Simulation summary

a-InGaZnO₄ at a low density of 5.24 g/cm³, Zn atom (bonded to 5 O; 2.75 Å from the defect) at interstitial H (charge -1; as a hydroxyl; nearest metals Zn at 2.4 Å, In at 2.7 Å, Zn at 2.8 Å, In at 2.9 Å and In at 2.9 Å) / r2SCAN (remark: not checked against measurements; a learned potential made the glass; it may ionize in a larger cell; metals trap two of the electrons, and in HSE06 such forms are almost never as stable as charge +1; without the cell's charged background, about 0.2 eV higher per unit of positive charge; with the core hole its sign may differ) / initial-state contribution to the Zn 1s binding energy shift from the average over Zn atoms in the defect-free film: -0.17 eV / Zn 1s binding energy shift in the initial-state approximation, relative to the same atom without the defect: 0.02 eV
amorphous GaZnO_x (Ga/Zn = 1/2), Zn atom (bonded to 4 O; 3.46 Å from the defect) at an O vacancy holding one H (charge -1; as H on metal; the missing O was bonded to 2 Ga and 1 Zn; nearest metals Ga at 1.6 Å, Ga at 1.7 Å, Zn at 2.1 Å, Zn at 2.6 Å and Zn at 3.5 Å) / r2SCAN (remark: not checked against measurements; a learned potential made the glass; metals trap two of the electrons, and in HSE06 such forms are almost never as stable as charge +1; without the cell's charged background, about 0.2 eV higher per unit of positive charge; with the core hole its sign may differ) / initial-state contribution to the Zn 1s binding energy shift from the average over Zn atoms in the defect-free film: 0.27 eV / Zn 1s binding energy shift in the initial-state approximation, relative to the same atom without the defect: 0.01 eV
amorphous Ga-Zn oxide (Ga:Zn = 1:5), Zn atom (bonded to 4 O; 2.51 Å from the defect) (the lower in shift of 2 such) at interstitial H (charge -1; as a hydroxyl; nearest metals Zn at 2.5 Å, Zn at 2.5 Å, Zn at 2.6 Å, Zn at 2.6 Å and Zn at 3.1 Å) / r2SCAN (remark: not checked against measurements; a learned potential made the glass; metals trap two of the electrons, and in HSE06 such forms are almost never as stable as charge +1; includes a lasting rearrangement of the glass; without the cell's charged background, about 0.2 eV higher per unit of positive charge; with the core hole its sign may differ) / initial-state contribution to the Zn 1s binding energy shift from the average over Zn atoms in the defect-free film: -0.03 eV / Zn 1s binding energy shift in the initial-state approximation, relative to the same atom without the defect: 0.43 eV
amorphous In-Ga-Zn oxide (In:Ga:Zn = 10:1:1), Zn atom (neighbours O at 1.91, 1.93, 1.98 and 2.03 Å; nearest metal In at 3.05 Å; 2.22 Å from the defect) at interstitial H (charge +1; as a hydroxyl; nearest metals Zn at 2.2 Å, In at 2.6 Å, In at 2.7 Å, In at 2.8 Å and In at 2.9 Å) / r2SCAN (remark: not checked against measurements; a learned potential made the glass; without the cell's charged background, about 0.2 eV higher per unit of positive charge; with the core hole its sign may differ) / initial-state contribution to the Zn 1s binding energy shift from the average over Zn atoms in the defect-free film: 0.11 eV / Zn 1s binding energy shift in the initial-state approximation, relative to the same atom without the defect: 0.60 eV
amorphous mixed oxide of indium, gallium and zinc in the atomic proportions 1:3:6, Zn atom (bonded to 5 O; 2.45 Å from the defect) at interstitial H (charge +1; as a hydroxyl; nearest metals Zn at 2.5 Å, Zn at 2.5 Å, Zn at 2.5 Å, In at 2.6 Å and Zn at 3.1 Å) / r2SCAN (remark: not checked against measurements; a learned potential made the glass; without the cell's charged background, about 0.2 eV higher per unit of positive charge; with the core hole its sign may differ) / initial-state contribution to the Zn 1s binding energy shift from the average over Zn atoms in the defect-free film: -0.05 eV / Zn 1s binding energy shift in the initial-state approximation, relative to the same atom without the defect: 0.03 eV
amorphous mixed oxide of indium, gallium and zinc in the atomic proportions 1:1:4, Zn atom (bonded to 4 O; 3.93 Å from the defect) at interstitial H (charge -1; as H on metal; nearest metals Ga at 1.6 Å, Zn at 2.6 Å, Zn at 2.9 Å, Zn at 3.0 Å and Zn at 3.0 Å) / r2SCAN (remark: not checked against measurements; a learned potential made the glass; usually not the lowest form at this charge; without the cell's charged background, about 0.2 eV higher per unit of positive charge; with the core hole its sign may differ) / initial-state contribution to the Zn 1s binding energy shift from the average over Zn atoms in the defect-free film: -0.30 eV / Zn 1s binding energy shift in the initial-state approximation, relative to the same atom without the defect: -0.03 eV
amorphous mixed oxide of indium, gallium and zinc in the atomic proportions 5:1:6, Zn atom (bonded to 4 O and 1 H; to 4 O without the defect; 1.77 Å from the defect) at interstitial H (charge -1; as H on metal; nearest metals Zn at 1.7 Å, Zn at 1.7 Å, Zn at 1.8 Å, In at 2.9 Å and Zn at 3.3 Å) / r2SCAN (remark: not checked against measurements; a learned potential made the glass; usually not the lowest form at this charge; includes a lasting rearrangement of the glass; without the cell's charged background, about 0.2 eV higher per unit of positive charge; with the core hole its sign may differ) / initial-state contribution to the Zn 1s binding energy shift from the average over Zn atoms in the defect-free film: 0.34 eV / Zn 1s binding energy shift in the initial-state approximation, relative to the same atom without the defect: 0.34 eV
amorphous mixed oxide of indium, gallium and zinc in the atomic proportions 5:1:3, Zn atom (bonded to 4 O; to 5 O without the defect; 2.73 Å from the defect) at interstitial H (charge -1; as H on metal; nearest metals In at 1.8 Å, In at 2.3 Å, In at 2.4 Å, Zn at 2.7 Å and In at 3.4 Å) / r2SCAN (remark: not checked against measurements; a learned potential made the glass; usually not the lowest form at this charge; includes a lasting rearrangement of the glass; without the cell's charged background, about 0.2 eV higher per unit of positive charge; with the core hole its sign may differ) / initial-state contribution to the Zn 1s binding energy shift from the average over Zn atoms in the defect-free film: -0.16 eV / Zn 1s binding energy shift in the initial-state approximation, relative to the same atom without the defect: 0.15 eV
amorphous mixed oxide of indium, gallium and zinc in the atomic proportions 2:1:3, Zn atom (bonded to 4 O; 3.87 Å from the defect) at interstitial H (charge -1; as H on metal; nearest metals Ga at 1.7 Å, Zn at 2.0 Å, Zn at 2.4 Å, Zn at 2.8 Å and Zn at 3.2 Å) / r2SCAN (remark: not checked against measurements; a learned potential made the glass; usually not the lowest form at this charge; without the cell's charged background, about 0.2 eV higher per unit of positive charge; with the core hole its sign may differ) / initial-state contribution to the Zn 1s binding energy shift from the average over Zn atoms in the defect-free film: -0.29 eV / Zn 1s binding energy shift in the initial-state approximation, relative to the same atom without the defect: -0.36 eV
amorphous GaZnO_x (Ga/Zn = 2/1), Zn atom (bonded to 4 O; 2.45 Å from the defect) at interstitial H (charge +1; as a hydroxyl; nearest metals Ga at 2.4 Å, Zn at 2.5 Å, Ga at 2.7 Å, Ga at 2.8 Å and Zn at 2.8 Å) / r2SCAN (remark: not checked against measurements; a learned potential made the glass; without the cell's charged background, about 0.2 eV higher per unit of positive charge; with the core hole its sign may differ) / initial-state contribution to the Zn 1s binding energy shift from the average over Zn atoms in the defect-free film: 0.24 eV / Zn 1s binding energy shift in the initial-state approximation, relative to the same atom without the defect: 0.53 eV
amorphous GaZnO_x (Ga/Zn = 1/1), Zn atom (neighbours O at 1.88, 1.89 and 1.96 Å; nearest metal Ga at 2.89 Å; 3.06 Å from the defect) at an O vacancy (charge +2; the missing O was bonded to 2 Ga and 2 Zn; nearest metals Ga at 2.5 Å, Zn at 2.6 Å, Zn at 3.0 Å, Ga at 3.1 Å and Zn at 3.1 Å) / r2SCAN (remark: not checked against measurements; a learned potential made the glass; without the cell's charged background, about 0.2 eV higher per unit of positive charge; with the core hole its sign may differ) / initial-state contribution to the Zn 1s binding energy shift from the average over Zn atoms in the defect-free film: 1.25 eV / Zn 1s binding energy shift in the initial-state approximation, relative to the same atom without the defect: 0.95 eV
amorphous In-Zn oxide (In:Zn = 1:1), Zn atom (bonded to 4 O; 2.91 Å from the defect) at interstitial H (charge -1; as a hydroxyl; nearest metals In at 2.6 Å, In at 2.7 Å, In at 2.7 Å, Zn at 2.9 Å and Zn at 3.1 Å) / r2SCAN (remark: not checked against measurements; a learned potential made the glass; metals trap two of the electrons, and in HSE06 such forms are almost never as stable as charge +1; includes a lasting rearrangement of the glass; without the cell's charged background, about 0.2 eV higher per unit of positive charge; with the core hole its sign may differ) / initial-state contribution to the Zn 1s binding energy shift from the average over Zn atoms in the defect-free film: -0.08 eV / Zn 1s binding energy shift in the initial-state approximation, relative to the same atom without the defect: 0.07 eV